Calculated properties

Formula; System; Method; Remark; Result
a-InGaZnO (In:Ga:Zn = 2:1:2); "In atom (bonded to 7 O; 3.26 Å from the defect) at interstitial H (charge -1; as a hydroxyl; nearest metals Zn at 2.4 Å, Zn at 2.5 Å, In at 2.7 Å, In at 2.9 Å and In at 3.0 Å)"; LAK on r2SCAN geometries; "such values missed their lab check, which had only other elements; a learned potential made the glass; it may ionize in a larger cell; metals trap two of the electrons, and in HSE06 such forms are almost never as stable as charge +1; includes a lasting rearrangement of the glass"; ¹¹⁵In quadrupolar coupling constant C_Q -128 MHz
a-InGaZnO (In:Ga:Zn = 1:2:1); "In atom (bonded to 6 O; 3.07 Å from the defect) at an O vacancy with one H 3.5 Å away (charge -1; as H on metal; the missing O was bonded to 1 In and 2 Ga; the metals nearest to the vacant site are In at 1.5 Å, Ga at 1.7 Å, In at 2.6 Å, Ga at 2.9 Å and Ga at 3.2 Å)"; HSE06 on r2SCAN geometries; "such values missed their lab check, which had only other elements; a learned potential made the glass; metals trap two of the electrons, and in HSE06 such forms are almost never as stable as charge +1"; ¹¹⁵In quadrupolar coupling constant C_Q 230 MHz
amorphous In-Ga-Zn oxide (In:Ga:Zn = 1:4:1); "In atom (with a share of the trapped electrons; neighbours O at 2.09, 2.14, 2.31 and 2.47 Å; nearest metal Ga at 2.91 Å; 2.96 Å from the defect) at interstitial H (charge -1; as a hydroxyl; nearest metals Ga at 2.4 Å, In at 2.4 Å, Ga at 2.5 Å, Zn at 2.6 Å and Ga at 2.7 Å)"; HSE06 on r2SCAN geometries; "such values missed their lab check, which had only other elements; a learned potential made the glass; metals trap two of the electrons, and in HSE06 such forms are almost never as stable as charge +1"; "¹¹⁵In quadrupolar coupling constant C_Q 245 MHz; asymmetry parameter of the nuclear quadrupole interaction 0.41"
amorphous In-Ga oxide (In:Ga = 3:1); "In atom (bonded to 5 O and 1 H; to 5 O without the defect; 2.25 Å from the defect) at interstitial H (charge -1; as H on metal; nearest metals Ga at 1.7 Å, In at 2.3 Å, Ga at 2.9 Å, Ga at 3.2 Å and In at 3.3 Å)"; LAK on r2SCAN geometries; "such values missed their lab check, which had only other elements; a learned potential made the glass; usually not the lowest form at this charge"; ¹¹⁵In quadrupolar coupling constant C_Q -119 MHz